Simulation summary

According to DFT-HSE06, the Bi_Y defect (site 2 of 2) in Y₂ZnO₄ (C2/m) (1 in 8) has a substitution energy of 7.07 eV.

According to HSE06+D3(BJ), the Bi_Se defect (site 2 of 3) in monoclinic arsenic selenide (P2₁/c) (1 in 24) (remark: doubtful: it includes the strain energy of another functional's geometry) has a substitution energy of 1.24 eV.

According to DFT-HSE06, the B_P defect (site 1 of 3) in Ta₅NbAs₃P₃ (P3m1) (1 in 9) has a substitution energy of 2.74 eV.

According to DFT-HSE06, the Cr_Cu defect (2-fold site) in paramelaconite (Cu₄O₃) (1 in 16) (remark: doubtful: it includes the strain energy of another functional's geometry) has a substitution energy of -0.33 eV.

At the MACE-MPA-0 (machine-learned potential) level, C substituting for N in SrLaRh2N2 (P-4m2) (1 in 8) shows a substitution energy of 0.89 eV.

At the MACE-MPA-0 (machine-learned potential) level, the Cl_Ge defect (site 2 of 2) in 4H-germanium (1 in 72) shows a substitution energy of 1.21 eV.

According to DFT-r2SCAN, the Mo_Cr defect in SrMnCr₂O₈ (P3̄) (1 in 6) (remark: not the ground state; doubtful) has a substitution energy of -1.02 eV.

At the DFT-PBEsol level, the Sn_As defect in Na₃AlAs₂ (Ibam) (1 in 16) shows a substitution energy of 1.85 eV.

According to r²SCAN+rVV10, the Cr_Ti defect in beta-Ti₃Au (Pm3̄n) (1 in 24) (remark: doubtful: it includes the strain energy of another functional's geometry) has a substitution energy of 0.43 eV.

At the DFT-HSE06 level, the Y_Ta defect in Ba₃SrTa₂O₉ (P3̄m1) (1 in 4) shows a substitution energy of 5.02 eV.

According to DFT-HSE06, Bi substituting for Ge (4-fold site) in Ge3N4 (I41/amd) (1 in 12) (remark: doubtful: it includes the strain energy of another functional's geometry) has a substitution energy of 4.47 eV.

At the DFT-r2SCAN level, As substituting for O (next to 1 Ru) in layered perovskite Sr2RuO4 (I4/mmm) (1 in 20) shows a substitution energy of 5.92 eV.

At the r²SCAN+D3(BJ)+SOC level, Se substituting for S in Pd3AgS4 (P42/m) (1 in 16) (remark: doubtful: it includes the strain energy of another functional's geometry) shows a substitution energy of 0.31 eV.

According to DFT-PBEsol, Ga substituting for Ti (11-fold site) in Ti (P6/mmm) (1 in 36) has a substitution energy of -0.73 eV.

At the DFT-r2SCAN level, Ba substituting for Sr in SrNi2Si2N (I4/mmm) (1 in 5) shows a substitution energy of 0.54 eV.

According to MACE-MPA-0 (machine-learned potential), Sn substituting for Nb in TiNbCo6 (P-6m2) (1 in 6) has a substitution energy of 1.08 eV.